Calculations on substitutional W on the C site (WC) in 4H-SiC (4H polytype, hexagonal (h) C site, charge +3, 1 unpaired electron, W relaxed off the site, like an interstitial beside a vacancy) with DFT (PBEsol) (remark: from a small supercell, whose images affect the defect strongly) yield a W–C distance for the 2 nearest C atoms among the neighbors of W and of its initial site of 2.17 Å, a spring constant for stretching between tungsten and each of the 2 closest carbon atoms adjacent to it or to its initial position of 11.3 eV/Å², an interatomic distance between W and the closest of the silicon atoms neighboring it or its unrelaxed position of 2.25 Å, a longitudinal spring constant between tungsten and its nearest silicon atom among the neighbors of its relaxed and initial positions of 18.8 eV/Å², a tungsten–silicon separation (2nd–3rd closest Si atoms neighbouring W or its initial position) of 2.36 Å and a longitudinal force constant between W and each of the 2nd to 3rd nearest Si atoms neighboring it or its starting site of 12.0 eV/Å².